First-principles data

Calculations on the (101) facet of tetragonal yttrium fluorosulfide (terminated by S over F) with DFT-r2SCAN yield a vertical relaxation of surface sulfur (negative towards the centre of the slab) of 0.01 Å.
With r2SCAN+rVV10, we obtain for a self-trapped hole in ordered W<sub>0.5</sub>Mo<sub>0.5</sub>Se<sub>2</sub> (space group P-6m2) (remark: no self-trapped carrier was found) a polaron binding energy of 0.00 eV.